Calculated properties

DFT (r2SCAN) run on CuMnGe (Pnma, no. 62) finished: volume = 14 Å³/atom
PBEsol+DMFT at 600 K run on CrCl2 (Pnnm, no. 58), double counting: following, kelvin: 600 finished: magnetic ions' share of the states at the poorer edge of the gap by DMFT, taken as 0 if there is no gap or a wide band sets it = 77 %, mean lasting moment of the Cr atoms by DMFT = 3.9 μB
DFT (r2SCAN) run on AlBe3AgO5 (R3m, no. 160) finished: density = 4.76 g/cm³, energy above competing phases = 20 meV/atom, cohesive energy = 5.85 eV/atom
DFT (r2SCAN) run on barite-type EuSO4 (remark: the magnetic order is undecided) finished: net moment = 1.2 μB/atom
DFT (r2SCAN) run on ZnNi2Mn (Fm-3m, no. 225) finished: net moment = 1.2 μB/atom
DFT (LDA) run on Ir5FeLu3 (Imma, no. 74) finished: volume = 16 Å³/atom
r2SCAN linear response, Monte Carlo run on FeSr3SbO7 (I4mm, no. 107) finished: Néel temperature by linear response = 341 K
r2SCAN+U run on CrMnO4 (Cmmm, no. 65) finished: calculated least direct gap = 0.19 eV
r2SCAN+rVV10 run on Al4BiSe5 (Pmm2, no. 25) finished: energy above competing phases = 16 meV/atom
hybrid DFT (HSE06) run on Lu6CsSbS11 (Pm, no. 6) finished: calculated least direct gap = 2.22 eV
DFT-PBEsol run on BeNiCo3B3 (P21/m, no. 11) finished: net moment = 0.0 μB/atom
DFT (r2SCAN) run on KPt2O4 (I41/a) finished: density = 7.83 g/cm³, cohesive energy = 4.20 eV/atom, states at Fermi level = 0.60 per eV per atom